According to LDA, GaBNAs (space group R3m) (at 2 GPa) has a density of states within about 0.2 eV of the Fermi energy of 0.136 states/eV per atom.
At the PET-OMat-S (machine-learned potential) level, CdMg₂Bi₂ (space group P3̄m1) (remark: without LO-TO splitting) shows a top zone-centre optical mode of 187 cm^-1.